Computed values

ruthenium oxide (RuO2) [P42/mnm] (rutile-type structure, in shear on (001) along [010], other stresses relaxed) was studied in r2SCAN, where its volume change (at 35.9% shear strain) equals -6.7 %, its volume change (at 36.8% shear strain) equals -7.7 % and its volume change (at 38.5% shear strain) equals -13.9 %.
RuSi [Pm-3m] (in shear on (001) along [100], other stresses relaxed) was studied in r2SCAN (remark: past the first instability in r2SCAN), where its volume change (at 35% shear strain) equals 9.7 %.
titanium nitride (TiN) [Fm-3m] (in uniaxial strain normal to (111), lateral lattice held) was studied in r2SCAN (remark: past the first instability in r2SCAN), where its volume change (at 12% tensile strain) equals 12.0 %.
tungsten carbide (WC) [P-6m2] (WC-type structure, in biaxial tension in (0001), equal strains in the plane, free along its normal) was studied in r2SCAN (remark: past the first instability in r2SCAN), where its volume change (at 16% biaxial strain) equals 29.0 %, its volume change (at 18% biaxial strain) equals 32.6 %, its volume change (at 20% biaxial strain) equals 36.1 % and its volume change (at 22% biaxial strain) equals 38.5 %.
titanium nitride (Ti2N) [P42/mnm] (anti-rutile-type structure, in tension along [100], other stresses relaxed) was studied in r2SCAN, where its volume change (at 15% tensile strain) equals 5.7 %, its volume change (at 17.5% tensile strain) equals 7.0 %, its volume change (at 20% tensile strain) equals 8.5 %, its volume change (at 22.5% tensile strain) equals 10.1 %, its volume change (at 25% tensile strain) equals 11.9 % and its volume change (at 27.5% tensile strain) equals 13.6 %.
Cu [Fm-3m] (in shear on (111) along [1-10], other stresses relaxed) was studied in r2SCAN, where its volume change (at 17.5% shear strain) equals 0.4 %.
Within r2SCAN, aluminum phosphide (AlP) [F-43m] (in tension along [111], other stresses relaxed) is found to have a volume change (at 1% tensile strain) of 0.6 %, a volume change (at 2.5% tensile strain) of 1.5 %, a volume change (at 5% tensile strain) of 3.1 %, a volume change (at 7.5% tensile strain) of 4.8 %, a volume change (at 10% tensile strain) of 6.7 % and a volume change (at 12.5% tensile strain) of 8.6 %.
barium tin oxide (BaSnO3) [Pm-3m] (cubic perovskite structure, in tension along [100], other stresses relaxed) was studied in r2SCAN (remark: past the first instability in r2SCAN), where its volume change (at 7.5% tensile strain) equals 4.2 %, its volume change (at 10% tensile strain) equals 5.7 %, its volume change (at 12.5% tensile strain) equals 7.3 %, its volume change (at 15% tensile strain) equals 8.9 %, its volume change (at 17.5% tensile strain) equals 10.6 % and its volume change (at 20% tensile strain) equals 12.3 %.